DFT results

1. Hf3V2W4 (Immm): r²SCAN mean interatomic distance between vanadium and its 14 nearest neighbouring atoms 2.999 angstrom
2. MnVFe16Pd6 (Fmmm): GGA-PBEsol (remark: doubtful) mean interatomic distance between vanadium and its 14 nearest neighbouring atoms 2.744 angstrom